First-principles data

compound; space group; case; functional; remark; result; measured
InGa5P6; P-4m2; neutral Ga vacancy (site 1 of 3), 24-atom cell; DFT-r2SCAN; -; "average outward breathing displacement of the defect's nearest neighbours -0.039 Å; maximum host-atom displacement 0.085 Å"; -
(1 1 0) Cu₂Au surface; I4/mmm; film 6.5 angstroms in thickness; DFT-HSE06; -; density of electronic states g(E) within roughly 0.2 eV on either side of the Fermi level 0.197 states/eV per atom; -
Ta₇YSe₄; Amm2; middle impurity pair; rev-vdW-DF2; doubtful: it includes the strain energy of another functional's geometry; defect pairing energy (negative when pairing is favourable) 0.067 eV; -
SnVNbTi; F4̄3m; -; DFT-PBEsol; -; computed band gap 0.0 eV; -
(1 1 0) IrMnCrSi surface; F4̄3m; film 4.1 angstroms in thickness; vdW-DF-cx; -; net magnetization 1.9 μB per atom; -
ReWTe₄; P1̄; -; HSE06+D3(BJ); doubtful: it includes the strain energy of another functional's geometry; heat of formation -0.1 eV atom⁻¹; -
(101̄0) RuV₃Zr₂ surface; P6₃/mmc; film 13.6 angstroms in thickness; SG4; doubtful: it includes the strain energy of another functional's geometry; E_surf 2.5 J/m²; -
Y5Si3; P63/mcm; Cr substituting for Y (15-fold site), 1 in 20; DFT-PBEsol; -; "density of electronic states g(E) within roughly 0.4 eV on either side of the Fermi level 0.664 states/eV per atom; spin polarisation of the electronic states near the Fermi level 4.26 %; total magnetic moment per cell 2.845 μ_B; largest on-site spin moment 3.583 μ_B"; -
GaAg₃Te₄; I4̄2m; neutral vacancy on the Te sublattice, 32-atom cell, μ_i = μ_i(pure element); DFT-r2SCAN; -; E_f 1.1 eV; -
CoRuMg₂Sb₂; C2/c; neutral Mg-on-Co antisite defect, 24-atom cell, μ_i = μ_i(pure element); vdW-DF-cx; doubtful: it includes the strain energy of another functional's geometry; E_f 0.6 eV; -
In₂Ni₂Ca; C2/m; -; DFT-PBEsol; -; heat of formation -0.3 eV atom⁻¹; -
wurtzite beryllium monoxide; P6₃mc; Ag incorporated on the Be sublattice, substitution level 1/18; revTPSS; -; "total magnetic moment per cell 1 μ_B; largest on-site spin moment 0.360 μ_B"; -
La2Ru2CGe2; C2/m; Y substituting for La, 1 in 8; DFT-HSE06; -; density of electronic states g(E) within roughly 0.4 eV on either side of the Fermi level 0.350 states/eV per atom; -
(1 0 0) Mo₃TaTi surface; Fmm2; film 9.5 angstroms in thickness; DFT-PBEsol; -; E_surf 3.3 J/m²; -
BiTeS; C2/m; (010) surface, 6.4 Å film; DFT-r2SCAN; -; work function φ 4.1 eV; -
ordered In₀.₈Al₀.₂P₀.₆As₀.₄; Imm2; neutral vacancy on the P sublattice (next to 2 Al and 2 In), 30-atom cell, μ_i = μ_i(pure element); DFT-r2SCAN; -; E_f 3.5 eV; -
Al₃ZnCa₃Ge₂; P6̄2m; -; r2SCAN+SOC; -; density of electronic states g(E) within roughly 0.2 eV on either side of the Fermi level 0.307 states/eV per atom; -
CuRhYLa; -; film with its surfaces parallel to the (110) planes, roughly 10 angstroms thick; DFT-PBEsol; doubtful; density of electronic states g(E) within roughly 0.2 eV on either side of the Fermi level 0.874 states/eV per atom; -
beta-divanadium pentoxide; -; Ni incorporated on the vanadium sublattice (4-fold site), substitution level 1/8; r2SCAN+D3(BJ); doubtful: two programs disagree under rVV10; lattice parameter c 7.083 Å; -
Mg₂SiO₄ (dimagnesium silicate); Cmc2₁; Pd incorporated on the Mg sublattice (4-fold site), substitution level 1/12; RS-DDH; -; "computed max. energy gap near E_F 5.247 eV; computed HOMO-LUMO gap 5.247 eV"; undoped Mg2SiO4 (forsterite, Pnma): band gap = 8.7 eV (300 K, normal-incidence specular reflectance)
Hf₂AgLiSc₂Se₈; Imm2; -; LAK; doubtful: it includes the strain energy of another functional's geometry; mixing enthalpy with respect to Imma ScLiHfSe₄ and Imma ScAgHfSe₄ 1.960 meV per atom; -
HfS₂ (hafnium(IV) sulfide); -; As incorporated on the S sublattice in a sheet, substitution level 1/24; PET-OMat-S (machine-learned potential); -; substitution energy E_sub 2.6 eV; -
Ga₄In₂Te₃Se₃; Cm; -; DFT (LDA); -; electron effective mass m* 0.16 m_e; -
Sc₅Ge₃; Fmmm; neutral vacancy on the Sc sublattice (11-fold site), 32-atom simulation cell, Ge-rich chemical potentials; DFT (LDA); doubtful: it includes the strain energy of another functional's geometry; E_f 1.2 eV; -
(1 0 0) tetragonal double perovskite AuAgCs₂Cl₆ surface; -; film 7.2 angstroms in thickness; MACE-MPA-0 (machine-learned potential); -; E_surf 0.1 J/m²; -
Sn₃Ga₂Sr₃; P2₁/m; In incorporated on the Sn sublattice (9-fold site), substitution level 1/12; r2SCAN+rVV10; -; substitution energy E_sub 0.3 eV; -
(1 1 0) SnIrHf surface; F4̄3m; film 8.9 angstroms in thickness; DFT-HSE06; -; density of electronic states g(E) within roughly 0.2 eV on either side of the Fermi level 0.602 states/eV per atom; -
LaIrGe; -; (001) film, about 10 Å thick (on the ordered crystal's own axes), with Y for the outermost La; DFT-PBEsol; -; work function φ 3.9 eV; -
(1 1 0) OsTaSb surface; F4̄3m; film 6.5 angstroms in thickness; HSEsol; -; work function φ 4.4 eV; -
ordered AgAlSe₁.₅S₀.₅; C2; -; PET-OMat-S (machine-learned potential); -; "v_t (polycrystal) 1.976 km s⁻¹; Debye temperature from elastic constants 228.4 K"; -
GaPt₂SrGe; P4/nmm; neutral vacancy on the Pt sublattice (4-fold site), 30-atom cell, μ_i = μ_i(pure element); DFT-PBEsol; -; E_f 1.2 eV; -
(1 0 0) Au₃BaSi surface; I4mm; film 9.3 angstroms in thickness; r2SCAN+SOC; -; density of electronic states g(E) within roughly 0.2 eV on either side of the Fermi level 0.485 states/eV per atom; -